Calculated properties

Within LDA, W2Mo2Se3Te5 (space group P3m1) (+0.8% biaxial strain in the (0001) plane) is found to have a calculated bandgap of 0.17 eV.
Within LDA, ordered In$_{0.5}$Ga$_{0.5}$Se (space group Cm) is found to have a calculated bandgap of 0.16 eV.
Br4 Cd1 Pb1 (space group P2/m) was studied in GLLB-SC, where its calculated bandgap equals 4.22 eV.
S2 W1 (space group P6$_3$/mmc) (+2.4% biaxial strain in the (0001) plane) was studied in GW (G0W0 from LDA), where its calculated bandgap equals 1.23 eV. Measurements on unstrained S2 W1 (2H, P63/mmc) find a band gap of 1.3 eV (indirect).
O1 Sn1 (space group Pmn2$_1$) was studied in LDA, where its calculated bandgap equals 1.16 eV. In the lab, O1 Sn1 (P4/nmm) shows a band gap of 0.7 eV.
Within HSE06, Sr2H2ClBr (space group P4mm) is found to have a calculated bandgap of 4.97 eV.
cubic SbNa3 (space group Fm-3m) was studied in HSE06@PBE, where its calculated bandgap equals 1.11 eV. Measurements on SbNa3 (hexagonal, P63/mmc) find a band gap of 1.1 eV (n-type photocathode).
Within r²SCAN+D3(BJ), InGaPAs (space group Pm) (+2.4% biaxial strain in the (100) plane, other dimensions held) is found to have a calculated bandgap of 0.63 eV.